DFT results

formula; space group; method; remark; bulk modulus [GPa]
ZnSnTe₂; R3m; MACE-MPA-0+D3(BJ) (machine-learned potential); -; 28
KNaSb2O6; R3; PBEsol; -; 59
MgCd4HgSeS5; Cm; SevenNet-0 (machine-learned potential); -; 49
TiHfSiGeO₈; I4̄m2; PBE; -; 209
NiCoHfSi₂; I4̄m2; PET-OMat-S (machine-learned potential); -; 179
Mo₂TaZrSi₈; C222; PET-OMAD-S (machine-learned potential); -; 171
InGaSSe; P-6m2; SevenNet-0+D3(BJ) (machine-learned potential); -; 34
Zn₄Te₂SeS; P4̄2m; MACE-MPA-0 (machine-learned potential); -; 51
AlGa₄In₃N₈; Pm; GFN1-xTB (tight binding); -; 89
NiFeYSi₂; I4̄m2; PBEsol; -; 155
ordered HgTe₀.₅Se₀.₅; P4̄m2; PBE+D4; -; 43
CoRh; P6̄m2; MACE-MPA-0 (machine-learned potential); -; 226
VZr₂N₃; P3̄m1; PET-OMat-S (machine-learned potential); -; 236
PdAuPb4; I422; EAM (force field); doubtful: it relaxed to a cell whose proportions differ from the given one's by over 8%; 57
ZnAg₂SiSO₃; Pc; MACE-MPA-0+D3(BJ) (machine-learned potential); -; 78
ordered SiTe₁.₅S₀.₅; C2; PBE; -; 15
NiMgF₄; Cmmm; MACE-MPA-0 (machine-learned potential); -; 102
Ga₂Al₆Te₂Se₃S₃; P3m1; PET-OMat-S+D3(BJ) (machine-learned potential); -; 31
WVSi₄; Cmmm; PET-OMAD-S (machine-learned potential); -; 196
MnCd₂S₃; P3m1; PBE; not the ground state; 55
Al₂Ga₃InP₂As₄; Pm; PET-MAD-S 1.6 (machine-learned potential); -; 67
L10 AuAg; -; EAM (force field); -; 137
In₆P₄SbAs; C2; PET-MAD-S 1.6 (machine-learned potential); -; 59
SiAs2O7; P21/c; MACE-MPA-0 (machine-learned potential); -; 114